Calculated properties

Task: estimate the PBEsol result for Pd-site Ag (Ag_{Pd}) (next to 3 Co, 3 Ni and 6 Pd) in Ni4Pd2Co (R3m) (doped with 12.5% silver).
Answer: density of states within about 0.4 eV of the Fermi level 1.388 states/eV per atom, spin polarisation near the Fermi level -63.57 %, net spin moment of the cell 19.17 μB and largest spin moment on one atom 1.823 μB

Task: estimate the PBEsol result for Al4CuAgPtNi (Pmm2).
Answer: density of states within about 0.4 eV of the Fermi level 0.307 states/eV per atom and energy of mixing from Pt2AgCuAl4 and Ni2AgCuAl4 in the Pmm2 structure 11.79 meV/atom